When rhombohedral PbGa2BaO6 (R-3) is calculated with GGA-PBEsol, the elastic constant C33 is 151.3 GPa, the elastic constant C44 is 23.99 GPa, the Poisson's ratio (Hill) is 0.309, the polycrystalline longitudinal sound velocity is 4.986 km s⁻¹, the aggregate shear-wave velocity V_S is 2.619 km s⁻¹ and the Debye temperature from elastic constants is 349.9 K.

When monoclinic Te2SeSO8 (Cm) is calculated with r2SCAN+D4 (remark: doubtful: the cell and its end members may not have kept one structure), the TeSO4–TeSeO4 mixing energy (Ima2 endmembers as reference) is -1.250 meV atom⁻¹.

When orthorhombic GaIn2BSb4 (Pmm2) is calculated with GGA-PBEsol, the density of states within about 0.4 eV of the Fermi energy is 0.105 states/eV per atom, the shear modulus (VRH average) is 26.84 GPa, the aggregate Young's modulus Y (VRH) is 68.83 GPa, the Poisson's ratio (Hill) is 0.282, the Vickers hardness (empirical model) is 4.053 GPa and the polycrystalline longitudinal sound velocity is 3.892 km s⁻¹.

When tetragonal Sn5RhCa (P4/mmm) is calculated with r²SCAN, the cell volume per atom is 24.3 Å3/atom.

We ran DFT-LDA on tetragonal ordered Cs0.5Na0.5MgAs (P4mm) (remark: doubtful) and found that its ⟨ε_∞⟩ is 7.863 and its n_∞ (orientational average) is 2.804.

When monoclinic NbSeS (Pm) is calculated with r2SCAN+D3(BJ), the density is 5.388 g/cm³, the average nearest-neighbor distance is 2.508 Å, the mean nearest-neighbour (NN) distance of selenium for a coordination number of 3 is 2.602 Å and the mean nearest-neighbour (NN) distance of sulfur for a coordination number of 3 is 2.469 Å.

We ran GGA-PBEsol on hexagonal MoW4NbC6 (P-6m2) (remark: without LO-TO splitting) and found that its highest Γ-point phonon frequency is 746 cm-1.

We ran AM05 on orthorhombic SnHfO4 (Cmmm) (-1.5% biaxial strain parallel to (001)) and found that its calculated energy band gap is 2.45 eV.